{"compound": "Rb2NaCaF6", "space_group": "Fm-3m", "system": "at 3 GPa", "method": "HSE", "atomic volume [Å³ per atom]": 16.6}
{"compound": "Rb2PoBr6", "space_group": "I4/m", "method": "r²SCAN", "electron band mass [m_e]": 0.60}
{"compound": "F3KLi2", "space_group": "I4/mmm", "method": "LDA", "formation energy from the elements [eV per atom]": -3.03}
{"compound": "GaTaV2", "space_group": "P4/mmm", "method": "HSE", "elastic Debye temperature θ_D [K]": 386.8}